DFT results

Ni2In3 (P-3m1), Sc substituting for Ni, 8.33% Sc | PBEsol | density of electronic states g(E) within roughly 0.4 eV on either side of the Fermi level 0.382 states/eV per atom
Ta2AlC MAX phase (#194), substitutional Pb impurity at the Al site, substitution level 1/8 | r2SCAN+SOC | density of electronic states g(E) within roughly 0.4 eV on either side of the Fermi level 0.333 states/eV per atom
SnZr2MoS8 (#12), neutral Sn-on-Zr antisite, supercell of 24 atoms | v2-sregTM | density of electronic states g(E) within roughly 0.4 eV on either side of the Fermi level 0.368 states/eV per atom
BaMg2AgZn (I4mm) | HISS | density of electronic states g(E) within roughly 0.4 eV on either side of the Fermi level 0.564 states/eV per atom
Y2Ni4ZnAs3 (#115), neutral vacancy on the Ni sublattice (site 2 of 3), supercell of 30 atoms | TASK | density of electronic states g(E) within roughly 0.4 eV on either side of the Fermi level 0.473 states/eV per atom
CaCuO2 (Cmcm), neutral Ca vacancy, 32-atom cell | PBEsol | density of electronic states g(E) within roughly 0.4 eV on either side of the Fermi level 0.197 states/eV per atom
Ru2CuAl (#123) | WC | density of electronic states g(E) within roughly 0.4 eV on either side of the Fermi level 0.906 states/eV per atom
FeCoMn4 (#11) | LDA (remark: doubtful) | density of electronic states g(E) within roughly 0.4 eV on either side of the Fermi level 1.504 states/eV per atom | spin polarization near EF 4.08 % | largest atomic spin magnetic moment 0.795 Bohr magnetons
Hf5CN4 (I4/mmm), neutral Hf vacancy (next to 4 C and 2 N), 50-atom cell | BEEF-vdW | density of electronic states g(E) within roughly 0.4 eV on either side of the Fermi level 0.247 states/eV per atom
Ti2AlC (#166), neutral N in an interstitial position, supercell of 28 atoms | HSE06 | density of electronic states g(E) within roughly 0.4 eV on either side of the Fermi level 0.302 states/eV per atom
Ti3NTe (#63), neutral H in an interstitial position, supercell of 30 atoms | HSEsol | density of electronic states g(E) within roughly 0.4 eV on either side of the Fermi level 0.499 states/eV per atom
Hf2ZrNbN4 (#25) | r2SCAN | density of electronic states g(E) within roughly 0.4 eV on either side of the Fermi level 0.318 states/eV per atom
Zr4PdAg (#123), neutral vacancy on the Zr sublattice (13-fold site), supercell of 24 atoms | optB88-vdW | density of electronic states g(E) within roughly 0.4 eV on either side of the Fermi level 0.806 states/eV per atom
VMnCo6 (#38) | r2SCAN | density of electronic states g(E) within roughly 0.4 eV on either side of the Fermi level 1.232 states/eV per atom
AuCu5Sn5Bi (#1), neutral vacancy on the Sn sublattice (site 1 of 5), supercell of 24 atoms | r2SCAN+SOC | density of electronic states g(E) within roughly 0.4 eV on either side of the Fermi level 0.362 states/eV per atom
Nb3V2C2N3 (#156), neutral vacancy on the N sublattice (next to 3 Nb and 3 V), supercell of 40 atoms | r2SCAN | density of electronic states g(E) within roughly 0.4 eV on either side of the Fermi level 0.495 states/eV per atom